Simulation summary

HSE06+SOC predicts that free carriers (electrons) in cesium silver chloride CsAgCl₃ (I4/mmm) has a maximum PF/τ at room temperature of 1.1 ×10¹⁰ W/(m K² s), a maximum PF/τ at 600 K of 2.0 ×10¹⁰ W/(m K² s) and a maximum PF/τ at 900 K of 2.1 ×10¹⁰ W/(m K² s).
r2SCAN+SOC predicts that free carriers (electrons) in strontium borohydride (Pbcn) has a maximum PF/τ at room temperature of 10 ×10¹⁰ W/(m K² s), a maximum PF/τ at 600 K of 24 ×10¹⁰ W/(m K² s) and a maximum PF/τ at 900 K of 31 ×10¹⁰ W/(m K² s).
r2SCAN+SOC gives free carriers (electrons) in gold indium telluride AuInTe₂ (I-42m) a maximum PF/τ at room temperature of 5.7 ×10¹⁰ W/(m K² s), a maximum PF/τ at 600 K of 18 ×10¹⁰ W/(m K² s) and a maximum PF/τ at 900 K of 31 ×10¹⁰ W/(m K² s).
HSE06+SOC gives p-type conduction in SrCaTeSe (R3m) a peak thermoelectric power factor per relaxation time at room temperature for a thermopower magnitude of 100 μV/K or more of 2.6 ×10¹⁰ W/(m K² s) and a peak thermoelectric power factor per relaxation time at 600 K for a thermopower magnitude of 100 μV/K or more of 11 ×10¹⁰ W/(m K² s).